Compound, Case, Functional, Remark, "Ru 3d5/2 core-level binding energy (CLBE, Fermi-level reference, aligned to one measured peak) [eV]", Binding energy offset of the ruthenium 3d5/2 photoemission peak from the substrate's own peak [eV]
ruthenium (0001) bearing a complete H adlayer in the fcc positions, "surface Ru atom (bonded to 3 H and 9 Ru, and to Si of the adsorbate; 0.2 Å above the adsorbate-free surface's top heavy atom) beside intact adsorbed SiH2, coverage 0.99 × 10¹⁴ cm⁻²", PBEsol ΔSCF on r²SCAN+rVV10 geometries, "its lab check passed, but had no case like this; a bond of the surface opens", 279.99, -0.01